[isotropic Eliashberg theory in r²SCAN] Rh4ZnSi2 (C2/m): isotropic Migdal–Eliashberg critical temperature = 0.0 K